Computed values

Formula & Space group & System & Method & Surface energy [J/m²] \\
\hline
hafnium iridium germanide HfIrGe & Pnma & (1 0 0) slab, 6.5 Å thin film & DFT-PBEsol & 2.1 \\
KNCO & R3m & (11-20) surface, 6.2 Å film & PET-OMAD-S (machine-learned potential) & 0.2 \\